Calculated properties

Formula  Symmetry  Theory  Energy of formation [eV per atom]
Sr2TeO5  C2/c  r²SCAN  -2.3
Cs2LaF5  Pnma  PBE0  -3.6
YIn3O6  P2_1/m  r²SCAN  -2.3
Ga2NbO5  P1  r²SCAN  -2.3
PdAgGa2  C2/m  r²SCAN  -0.3
InMo2N3  R3m  r²SCAN  -0.4
Zn2(CO3)S  P2  r2SCAN+rVV10  -1.4
PdCuSb2  P-3m1  r2SCAN+rVV10  -0.2
BaGeIrO6  P312  r²SCAN  -1.7
VSI  P21/m  r2SCAN+rVV10  -1.0
B4O5S  P1  r2SCAN+rVV10  -2.2
BaMgO2  P4/nmm  r²SCAN  -2.8